According to LAK on r2SCAN geometries, a Zn atom (bonded to 5 O; to 4 O without the defect; 3.93 Å from the defect) at interstitial H (charge -1; as a hydroxyl; nearest metals Ga at 2.2 Å, Zn at 2.3 Å, Ga at 2.7 Å, Ga at 2.7 Å and In at 3.0 Å) in InGaZnO$_4$ (amorphous) (remark: such values missed their lab check; a learned potential made the glass; metals trap two of the electrons, and in HSE06 such forms are almost never as stable as charge +1) has a ⁶⁷Zn quadrupolar coupling constant C_Q of 28.1 MHz.

According to rev-vdW-DF2//r2SCAN+rVV10, atomic H adsorbed on fluorinated anatase TiO2(101), with 5.2 terminal F and 5.2 bridging F per nm² (coverage 0.86 per nm²) (remark: not checked against measurements; a self-trapped state could be lower; the gap nearly closes, so it's sensitive to the cell and method) has an adsorption energy, defined as E(adsorbate/surface) − E(surface) − E(free adsorbate) of -2.36 eV and an adsorption energy referenced to half a gas-phase H$_2$ molecule of 0.07 eV.

According to r2SCAN, a Mn-for-Al substitution in α-Al$_2$O$_3$ (R$\bar{3}$c, No. 167) (q = +1, spin state 2S = 3) has a Mn displacement from the ideal lattice site of 0.06 Å.

At the HSE06 on r2SCAN geometries level, an In atom (bonded to 6 O; 3.18 Å from the defect) at interstitial H (charge -1; as a hydroxyl; nearest metals Zn at 2.1 Å, In at 2.5 Å, In at 2.5 Å, In at 2.6 Å and In at 3.2 Å) in amorphous In-Zn-O with In:Zn = 5:1 (remark: such values missed their lab check, which had only other elements; a learned potential made the glass; it may ionize in a larger cell; metals trap two of the electrons, and in HSE06 such forms are almost never as stable as charge +1) shows a QCC C_Q for In-115 of -140 MHz.